{"formula": "W(110)-(2×1)-O (0.5 ML, threefold hollow sites) after adsorption of 21.2 F atoms/nm²", "case": "surface area of 1.13 nm² per cell", "xc": "r2SCAN+rVV10", "remark": "a rebuilt layer, which a real surface needn't reach; from a provisional projection", "ICOHP before modification, averaged over the intact back bonds to the O and W neighbors of surface W that goes on to bind 1 added F [eV]": -2.60, "avg. ICOHP of intact W–O/W–W back bonds, after modification, surface W with 1 added F [eV]": -2.64}